CuAsSe4 (space group I41md) was studied in AM05 (remark: doubtful: it includes the strain energy of another functional's geometry), where its ΔE relative to C2/m equals 195.3 meV per atom.
Within PET-MAD-S 1.6 (machine-learned potential), wurtzite InSb is found to have a ΔE relative to C2/m of -355.6 meV per atom.
Within MACE-MPA-0 (machine-learned potential), RhCo (space group R-3m, rhombohedral) is found to have a ΔE relative to C2/m of 13.22 meV per atom.
FePdNi (space group I4mm) was studied in AM05 (remark: doubtful: it includes the strain energy of another functional's geometry), where its ΔE relative to C2/m equals 4.93 meV per atom.
Within HSE06, CuS (space group P63/mmc, hexagonal) (remark: doubtful: it includes the strain energy of another functional's geometry) is found to have a ΔE relative to C2/m of 132.5 meV per atom.
Al3S4 (space group P-43m) was studied in HISS (remark: doubtful: it includes the strain energy of another functional's geometry), where its ΔE relative to C2/m equals 12.91 meV per atom.
PbAs (space group P-3m1, trigonal) was studied in HSE06 (remark: doubtful: it includes the strain energy of another functional's geometry), where its ΔE relative to C2/m equals 147.8 meV per atom.
Within TPSS, Sc2O3 (space group R-3c, rhombohedral) (remark: doubtful: it includes the strain energy of another functional's geometry) is found to have a ΔE relative to C2/m of -42.97 meV per atom.
LuGaO3 (space group P63/mmc, hexagonal) was studied in SevenNet-l3i5 (machine-learned potential), where its ΔE relative to C2/m equals -125.3 meV per atom.